r²SCAN+rVV10 predicts that antipolar orthorhombic (Pbca) ZrO₂ doped with 12.5 cat.% Gd, charge-compensated by oxygen vacancies on 3.12% of the O sites (in-plane cell vectors of the polar phase's (111) plane scaled by 0% biaxial strain, own orientation of lowest energy, one special quasi-random Zr₂₈Gd₄O₆₂ cell) has an effective coordination of Gd atoms of 6.8, an average bond length of Gd of 2.321 Å, an effective coordination of Zr atoms of 6.6, an average bond length of Zr of 2.142 Å, an effective coordination of O atoms of 3.4 and an average bond length of O of 2.154 Å.